formula  symmetry  system  experimental value  functional  remark  calculated E_gap [eV]
PdIr2Cr3Zr6  Cmmm, no. 65  -  -  DFT-r2SCAN  -  0.00
Ba6S5Te  C2/m, no. 12  applied [001]–[010] shear of +6.75%  -  RS-DDH+SOC  -  3.10
InAgPdCo  Pmmm, no. 47  applied [001]–[010] shear of +4.5%  -  HISS  -  0.00
FeCuBaYO5  P4mm, no. 99  [001] axis strained uniaxially by +2%  -  DFT-PBEsol  not the ground state  0.00
AgPd  C2/m, no. 12  -  -  DFT-HSE06  -  0.00
CdZn2In2O6  R3m  -  -  r2SCAN+D3(BJ)-ATM  -  0.95
ordered In0.5Al0.5N  R3m, no. 160  biaxial ε∥ = +1.6%, (10-10) plane  In0.5Al0.5N (alloy, wurtzite, P63mc): optical gap = 2.56 eV (film, sputtered on sapphire, degenerate n-type 10^20-10^21 cm-3, Burstein-Moss shifted)  GW (G₀W₀@HSE06)  -  2.04
ordered Mg0.5Cd0.25Zn0.25O  P-4m2, no. 115  P = 2 GPa  -  DFT-HSE06  -  2.95
Pd2ZnAl  P4/mmm  -  -  DFT-HSE06  -  0.00
ordered Mg0.25Hg0.75S0.5Se0.5  R3m, no. 160  -  -  CAM-B3LYP+SOC  -  2.65
γ-CuBr  F-43m  -  band gap = 2.99 eV (zincblende)  GW (G₀W₀@HSE06)  -  2.31
Ga6P5Sb  P3m1, no. 156  -  -  rev-vdW-DF2  -  0.00
Mo3NbC2N2  P-3m1, no. 164  -  -  DFT-HSE06  -  0.00
CuNiRu  P4mm, no. 99  with the lattice vectors of CoNiCu  -  DFT-HSE06  -  0.00
ordered Ga0.5Al0.5P0.5Sb0.5  Pmm2, no. 25  biaxial ε∥ = +3%, (010) plane  -  DFT-HSE06  -  0.47
Hf2TaCN2  I4/mmm  -  -  DFT (LDA)  -  0.00
KNaLiVS4  I-4  on the lattice of KNaLiVSe4  -  WC  -  1.28
NaGeO6I  P312, no. 149  biaxial ε∥ = -3%, (0001) plane  -  sX-LDA  -  5.90
diyttrium tritelluride  Fddd, no. 70  -  -  DFT-HSE06  -  1.26
In3Rh2  P-3m1, no. 164  -  -  rMS-RPBEl  -  0.00
Cu2CaSe2  P-3m1, no. 164  -  -  evGW0@PBEsol  -  1.34
Zn2Cd2CaTe5  R3m, no. 160  -  -  evGW0@r2SCAN  -  1.87
NiCu2Pt6Co3  C2/m, no. 12  -  -  HSE12  -  0.00
BaO2  C2/m  on the lattice of SrO2  -  BEEF-vdW  -  2.25